First-principles data

Within HSE, O substituting for N in U2N2Te [I4/mmm] (1 in 10) is found to have a total spin magnetic moment of the cell of 21 Bohr magnetons and a maximum local spin moment of 1.733 Bohr magnetons.